Computed values

Formula  Space group  System  Method  Remark  Result  expt.
DyBi2O4Cl  P4/mmm  -  the study of doping limits (r2SCAN, against HSE06's band edges)  -  n-type doping limit below the conduction-band bottom -0.76 eV; p-type doping limit above the valence-band top 0.93 eV  -
AgTbBaTe3(011) surface  Cmcm  -  r²SCAN  4f levels left out  ionization energy 4.96 eV  -
HfCu6Si2  P4/mmm  -  r2SCANh  -  magnetic moment 0.00 μB per atom  -
YNaRb2Cl6  Fm-3m  -  r²SCAN  -  electronic permittivity by r2SCAN 2.54  -
Sc6SbSe3  P2_1/m  -  r²SCAN  -  energy of the cheapest swap of two unlike atoms 3.06 eV  -
chalcopyrite MgGeAs2  -  -  r2SCAN+rVV10  -  elongation of the equilibrium shape 1; flatness of the equilibrium shape 1.03; share of the equilibrium shape on its main form of face 44 %; mean surface energy of the equilibrium shape 0.82 J/m²; formation energy of a 5 nm particle -0.187 eV per atom; sphericity of the equilibrium shape 0.94  -
Bi2SiO5  Cmc21  -  HSE06 with spin-orbit coupling where it matters, over all directions  -  electron effective mass 0.64 electron masses  -
K2HfSe3  C2/m  -  r2SCAN+rVV10  -  density 4.92 g/cm³; energy above competing phases -54 meV/atom; cohesive energy 4.35 eV/atom  -
Pd3Rb2S4  Fddd  -  HSE  -  computed band gap 2.30 eV  -
CsAsTe2  P2_1/c  -  r2SCAN+rVV10  -  elongation of the equilibrium shape 1.05; flatness of the equilibrium shape 1.15; share of the equilibrium shape on its main form of face 36 %; mean surface energy of the equilibrium shape 0.21 J/m²; formation energy of a 5 nm particle -0.494 eV per atom; sphericity of the equilibrium shape 0.92  -
AlYO3  P6_3cm  -  r²SCAN  -  density 4.66 g/cm³; energy above competing phases 98 meV/atom; cohesive energy 6.79 eV/atom  AlYO3 (perovskite, Pnma): density = 5.35 g/cm³ (from unit-cell volume)
RuBiTe  P2_1/c  -  HSE  -  computed band gap 0.83 eV  -
Ba3SbBO3  P63/mmc  -  r2SCAN+rVV10  -  formation energy -2.57 eV per atom  -
Ta2InSe2S2  Imm2  -  r²SCAN  -  shear modulus 27 GPa; Young's modulus 69 GPa  -
HfGeO4  I4_1/amd  ISPIN = 1  r²SCAN  -  computed least direct gap 4.97 eV  -
Lu3AlO6  R-3  (11-20) surface  r²SCAN  -  surface energy 1.65 J/m²  -
CuPN2  I-42d  -  rev-vdW-DF2  -  volume 9.7 Å³ per atom  -
MgTb2Ge2  P4/mbm  -  r²SCAN  -  shear modulus 61 GPa; Young's modulus 146 GPa  -
Hg2SeS(102) surface  P-4m2  -  r²SCAN  -  surface energy 0.19 J/m²  -
AlCuTe2  I-42d  -  an optimally tuned hybrid (PBE-based)  -  tuned share of exact exchange at short range 25.9 %; spread of the Wannier function that it's tuned on 5.15 Å²  -
Al3Ca3SbSi2O14  P321  -  HSE  -  computed band gap 5.98 eV  -
Rh3ZrB(210) surface  Pm-3m  -  r2SCAN+rVV10  -  work function 4.11 eV  -
V8Ni2O15  C2/c  -  r2SCAN+U  -  largest atomic moment 1.63 μB; magnetisation 0.47 T; size of the spin polarisation at Fermi level 100 %; lead of parallel spins over the best other order -28 meV per magnetic atom  -
YNaS4(110) surface  P4/nbm  -  r2SCAN+rVV10  -  surface energy 0.62 J/m²  -
half-Heusler SnPdZr(110) surface  -  -  r2SCAN+rVV10  -  surface energy 2.06 J/m²  -
Ho3AlC3  Pmma  (102) surface  r2SCAN+D4  -  surface energy 1.74 J/m²  -
Al2Nb3C(110) surface  P4_132  -  the study of adsorption in HSE06+D4 (starting from r2SCAN's structures)  -  adsorption energy of H by HSE06+D4 -1.22 eV  -
CdAlSbSe  Pmn21  -  r²SCAN  -  magnetic moment 0.00 μB per atom  -
PbCaCl4  C2/m  -  r2SCAN+rVV10  -  volume 29.1 Å³ per atom  -
Bi2Sb2Te3Se3  R3m  -  HSE  -  computed band gap 0.56 eV  -
CuRbTe3(1-10) surface  P-1  -  r2SCAN+rVV10  -  surface energy 0.32 J/m²  -
Fe5La3O12  Ia-3d  -  HSE06, on the structure from r2SCAN, of the electrons alone, at long wavelengths  -  refractive index in HSE06 2.162; birefringence in HSE06 0.000  -